Calculated properties

formula & symmetry & system & functional & remark & result \\
\hline
Fe2B & I4/mcm & C substituting for B, 25% C & revPBE & - & N(E) within ~0.4 eV of EF 0.802 states/eV per atom; spin polarization near EF -15.59 %; cell spin magnetic moment 14.18 Bohr magnetons; highest spin magnetic moment among all atomic sites 1.923 Bohr magnetons \\
ScTaInC & P-6m2 & neutral Sc vacancy, 32-atom simulation cell & GGA-PBE & - & N(E) within ~0.4 eV of EF 0.435 states/eV per atom \\
Sn2W2S4TeSe3 & P3m1 & - & GGA-PBEsol & - & N(E) within ~0.4 eV of EF 0.261 states/eV per atom \\
Nb2CN & P-3m1 & neutral C on the N site, 36-atom simulation cell & revPBE & - & N(E) within ~0.4 eV of EF 0.413 states/eV per atom \\
Ge3Si2C & Cm & neutral Si vacancy (next to 1 C), 36-atom simulation cell & GGA-PBE & - & N(E) within ~0.4 eV of EF 0.201 states/eV per atom \\
PdSn4 & Ccce & - & r²SCAN & doubtful & N(E) within ~0.4 eV of EF 0.411 states/eV per atom \\
BaNbO3 & P63/mmc & neutral Ba vacancy (site 1 of 2), 30-atom simulation cell & LDA & - & N(E) within ~0.4 eV of EF 0.249 states/eV per atom \\
WReO6 & Pmma & - & GGA-PBEsol & - & N(E) within ~0.4 eV of EF 0.143 states/eV per atom \\
MoNiP & P-62m & neutral P vacancy (3-fold site), 27-atom simulation cell & GGA-PBEsol & - & N(E) within ~0.4 eV of EF 0.643 states/eV per atom \\
Ta3WMo2 & Amm2 & - & r²SCAN & - & N(E) within ~0.4 eV of EF 0.673 states/eV per atom; formation energy referenced to the Fmmm phases of W2Mo and Ta2Mo -33.15 meV/atom \\
LuB6 & Pm-3m & - & optB86b-vdW & - & N(E) within ~0.4 eV of EF 0.119 states/eV per atom \\
marcasite-type NiAs2 & - & Pd at the Ni position, sublattice concentration 1/8 & r²SCAN & - & N(E) within ~0.4 eV of EF 0.336 states/eV per atom \\
TiMo2TaS8 & Pmm2 & P at the S position (next to 1 Mo and 2 Ti), sublattice concentration 1/32 & GFN1-xTB (tight binding) & - & N(E) within ~0.4 eV of EF 0.702 states/eV per atom \\
InBSb2 & P-4m2 & Zn at the In position, 12.5% Zn-doped & GGA-PBE & - & N(E) within ~0.4 eV of EF 0.181 states/eV per atom \\
TaNbN2 & P-6 & P substituting for N (next to 2 Nb and 3 Ta), 1 in 18 & GGA-PBE & - & N(E) within ~0.4 eV of EF 0.146 states/eV per atom \\
Fe7Co & Im-3m & neutral Fe vacancy (next to 2 Co and 6 Fe), 32-atom simulation cell & GGA-PBE & - & N(E) within ~0.4 eV of EF 0.816 states/eV per atom; spin polarization near EF -8.98 %; highest spin magnetic moment among all atomic sites 2.624 Bohr magnetons \\
Pt2Pd4Si3 & Amm2 & Zn at the Pd position (site 1 of 3), sublattice concentration 1/16 & GGA-PBEsol & - & N(E) within ~0.4 eV of EF 0.167 states/eV per atom \\
theta-CuGa2 & P4/mmm & neutral Ga interstitial, 24-atom cell & r²SCAN & - & N(E) within ~0.4 eV of EF 0.246 states/eV per atom \\
WN & P3m1 & O at the N position, 1-in-18 doping, with +1.2% equibiaxial strain parallel to (0001) & GGA-PBE & - & N(E) within ~0.4 eV of EF 0.468 states/eV per atom \\
Au3CuNi2Sn2 & Amm2 & - & r²SCAN & - & N(E) within ~0.4 eV of EF 0.462 states/eV per atom \\
TaNbW2As8 & Cm & - & r²SCAN & - & N(E) within ~0.4 eV of EF 0.319 states/eV per atom \\
MoRe3S4Te4 & R3m & - & GGA-PBE & doubtful & N(E) within ~0.4 eV of EF 0.254 states/eV per atom \\
SnSi3C2Ge2 & R3m & P substituting for C (next to 4 Si), 25% P & GGA-PBE & - & N(E) within ~0.4 eV of EF 0.168 states/eV per atom \\
Th2Zn & I4/mcm & Cd substituting for Zn, 12.5% Cd & r²SCAN & - & N(E) within ~0.4 eV of EF 1.037 states/eV per atom \\